Ru8Si (I4/mmm, No. 139), -2.4% [110] uniaxial strain | r2SCAN | density of states within about 0.2 eV of the Fermi level 0.882 states/eV per atom | energy relative to the unstrained cell 7.756 meV/atom | uniaxial stress, positive in tension -7.641 GPa
NbCo4Al3 (I4/mmm, No. 139) | r2SCAN | density of states within about 0.2 eV of the Fermi level 0.280 states/eV per atom | spin polarisation near the Fermi level 48.50 % | largest spin moment on one atom 0.755 μB
Cu5Zn4Pb (P4/mmm, No. 123) | HSE06 | density of states within about 0.2 eV of the Fermi level 0.235 states/eV per atom
Hf2Sn (I4/mmm) | MN15-L (remark: doubtful: the average over energy may be far from the value at the Fermi level itself, and can even change the other way) | density of states within about 0.2 eV of the Fermi level 0.465 states/eV per atom
TiC (P6_3/mmc, No. 194), under 4 GPa | SCAN | density of states within about 0.2 eV of the Fermi level 0.237 states/eV per atom | mean Fermi velocity 4.491 10⁵ m/s
LuYAsSb (R3m, No. 160), same cell size and shape as LaYAsSb | HSE06 | density of states within about 0.2 eV of the Fermi level 0.070 states/eV per atom
V7Ir (I4/mmm, No. 139) | LDA (VWN) | density of states within about 0.2 eV of the Fermi level 0.879 states/eV per atom
FePtNiCu (I-4m2, No. 119) | PBEsol | density of states within about 0.2 eV of the Fermi level 0.517 states/eV per atom | mean Fermi velocity 4.507 10⁵ m/s | spin polarisation near the Fermi level -31.86 % | largest spin moment on one atom 2.941 μB | magnetocrystalline anisotropy per volume (positive for an easy axis) 0.927 MJ/m³ | orbital moment of the most magnetic element 0.080 μB
Zr3VMoC5 (Cm, No. 8) | r2SCAN | density of states within about 0.2 eV of the Fermi level 0.328 states/eV per atom
MgLa2Cu3Al4 (P-4m2, No. 115), -3.6% (100) biaxial strain | HSE06 | density of states within about 0.2 eV of the Fermi level 0.455 states/eV per atom
Pt5CoAl4 (P4/mmm, No. 123) | BEEF-vdW (remark: doubtful: it relaxed to a cell whose proportions differ from the given one's by over 8%) | density of states within about 0.2 eV of the Fermi level 0.686 states/eV per atom | spin polarisation near the Fermi level -43.48 % | largest spin moment on one atom 1.900 μB
V6PdPt (Pm-3, No. 200) | OFR2 | density of states within about 0.2 eV of the Fermi level 1.446 states/eV per atom